Computed values

formula & symmetry & method & result \\
\hline
C14H16O4Se & C2/c & r2SCAN+rVV10 & mean atoms-in-molecules (AIM) basin volume for C 8.4 Å3; mean atoms-in-molecules (AIM) basin volume for H 6.3 Å3; mean atoms-in-molecules (AIM) basin volume for O 15.9 Å3; mean atoms-in-molecules (AIM) basin volume for Se 16.8 Å3 \\
Al3La2Ge & R-3m & r2SCAN & mean atoms-in-molecules (AIM) basin volume for La 23.2 Å3; mean atoms-in-molecules (AIM) basin volume for Al 19.8 Å3; mean atoms-in-molecules (AIM) basin volume for Ge 26.9 Å3 \\
Hf3CaRb2O8 & R3m & r2SCAN & mean atoms-in-molecules (AIM) basin volume for Rb 27.6 Å3; mean atoms-in-molecules (AIM) basin volume for Ca 11.5 Å3; mean atoms-in-molecules (AIM) basin volume for Hf 10.4 Å3; mean atoms-in-molecules (AIM) basin volume for O 16.9 Å3 \\
HfNi4Au & F-43m & r2SCAN & mean atoms-in-molecules (AIM) basin volume for Hf 12.3 Å3; mean atoms-in-molecules (AIM) basin volume for Ni 11.5 Å3; mean atoms-in-molecules (AIM) basin volume for Au 18.6 Å3 \\
Au2Pt3La & P6/mmm & r2SCAN & mean atoms-in-molecules (AIM) basin volume for La 20.8 Å3; mean atoms-in-molecules (AIM) basin volume for Pt 19.9 Å3; mean atoms-in-molecules (AIM) basin volume for Au 18.5 Å3 \\
In2Nb4CN & P-3m1 & r2SCAN & mean atoms-in-molecules (AIM) basin volume for Nb 14.6 Å3; mean atoms-in-molecules (AIM) basin volume for In 22.8 Å3; mean atoms-in-molecules (AIM) basin volume for C 11.4 Å3; mean atoms-in-molecules (AIM) basin volume for N 10.1 Å3 \\
NbFe2Pt & P4/mmm & r2SCAN & mean atoms-in-molecules (AIM) basin volume for Nb 12.8 Å3; mean atoms-in-molecules (AIM) basin volume for Fe 11.7 Å3; mean atoms-in-molecules (AIM) basin volume for Pt 19.2 Å3 \\
CuCs3Cl4 & Pmn2_1 & r2SCAN+rVV10 & mean atoms-in-molecules (AIM) basin volume for Cs 38.7 Å3; mean atoms-in-molecules (AIM) basin volume for Cu 15.7 Å3; mean atoms-in-molecules (AIM) basin volume for Cl 36.1 Å3 \\
CoZn8 & I4/mmm & r2SCAN & mean atoms-in-molecules (AIM) basin volume for Co 13.2 Å3; mean atoms-in-molecules (AIM) basin volume for Zn 13.4 Å3 \\
Y3Pd4Ge4 & Immm & r2SCAN & mean atoms-in-molecules (AIM) basin volume for Y 15.8 Å3; mean atoms-in-molecules (AIM) basin volume for Pd 21.3 Å3; mean atoms-in-molecules (AIM) basin volume for Ge 20.1 Å3 \\
Ag2BaTe2 & I4/mmm & r2SCAN+rVV10 & mean atoms-in-molecules (AIM) basin volume for Ag 21.2 Å3; mean atoms-in-molecules (AIM) basin volume for Ba 28.6 Å3; mean atoms-in-molecules (AIM) basin volume for Te 36.5 Å3 \\
SbCl4F & I-4 & r2SCAN+rVV10 & mean atoms-in-molecules (AIM) basin volume for Sb 11.5 Å3; mean atoms-in-molecules (AIM) basin volume for Cl 31.9 Å3; mean atoms-in-molecules (AIM) basin volume for F 13.4 Å3 \\